| Crystal | Symmetry | System | Functional | Remark | Result |
|---|---|---|---|---|---|
| wurtzite AlN | P63mc | Co on Al's site, charge -2, spin 1, about C1 symmetry, nucleus: Al with 4 N at 1.81 to 1.92 Å, 3.15 Å from the atom with the most spin | DD-PBE0 on HSE06 geometries | - | quadrupole coupling eQVzz/h of ²⁷Al -7.19 MHz; net spin on the atom (in its Voronoi cell) -0.002 electrons |
| alpha-Al2O3 | R-3c | F replacing O next to C replacing Al, charge +3, spin 1/2, about C1 symmetry, nucleus: Al with 6 O at 1.83 to 2.00 Å, 1.88 Å from the atom with the most spin | HSE06 | the sign means little, as η is near 1 | quadrupole coupling eQVzz/h of ²⁷Al 2.35 MHz; field-gradient asymmetry η 0.98 |